DFT results

According to DFT (PBEsol), a (100)-oriented InSnBi surface [#107] (slab thickness = 5.4 Å) (remark: doubtful) has a D(E) averaged from about 0.2 eV below to about 0.2 eV above E$_{F}$ of 0.490 states/eV per atom.